Calculated properties

| Crystal | Space group | Case | Theory | Remark | Result |
|---|---|---|---|---|---|
| CO2 | R-3c | - | DD-RSH-CAM | - | calculated band gap Eg 12.23 eV |
| (0001) BiHf6Mg29N4 surface | P3m1, #156 | - | RPBE | - | RPBE-calculated adsorption energy E_ads for OH -1.27 eV; Cl adsorption energy (RPBE) -1.51 eV; RPBE ΔΔE_ads (Cl − OH) -0.24 eV |
| BNbNi | Cmcm, #63 | H_i center | r2SCAN | - | binding energy of a single interstitial H atom 0.23 eV; ΔV on adding one H atom 1.6 Å3; change in total cell magnetisation on addition of one hydrogen atom 0.00 μ_B |
| Ca2CdO3 | C2/m, #12 | - | r2SCAN | - | magnetic moment 0.00 μB/atom |
| W2Pt2C | P-3m1 | (0001) surface | r2SCAN | - | E_surf 1.56 J/m^2 |
| Al2N4NaSn4Zr8 | Pm, #6 | - | r2SCAN | - | volume 19.6 A^3/atom |
| (1 3 2) Hf5In5Ru8 surface | I4/m, #87 | - | r2SCAN | - | E_surf 1.83 J/m^2 |
| O7S2Si4 | C2, #5 | - | r2SCAN | - | volume 16.5 A^3/atom |
| stannite-type CuInSe4Zn2 | - | - | r2SCAN | - | volume 23.6 A^3/atom |
| ordered Cs2In1.5Al0.5SiP4 | P222, #16 | - | r²SCAN+rVV10 | - | mass density 3.86 g/cm³; energy relative to competing phases 47 meV/atom; cohesion energy 3.44 eV atom⁻¹ |
| Al2As3CuGeSe2Zn | C222, #21 | - | r2SCAN | - | formation energy from the elements -0.50 eV atom⁻¹ |
| Ge2Os5Ti3 | R-3m, #166 | O_i center | r2SCAN | may include the filling of a band | binding energy of a single interstitial O atom 0.37 eV |
| N4Ti3Zn | R3m, #160 | - | r2SCAN | - | formation energy from the elements -1.48 eV atom⁻¹ |
| (2 1 0) Ca7HgO8 surface | Fm-3m, #225 | - | r2SCAN | - | E_surf 1.17 J/m^2 |
| FMgO4SiY | C2/c, #15 | - | r2SCAN | - | calculated band gap Eg 6.07 eV |
| CdN3Zr4 | P63/mmc, #194 | - | r2SCAN | - | formation energy from the elements -1.50 eV atom⁻¹ |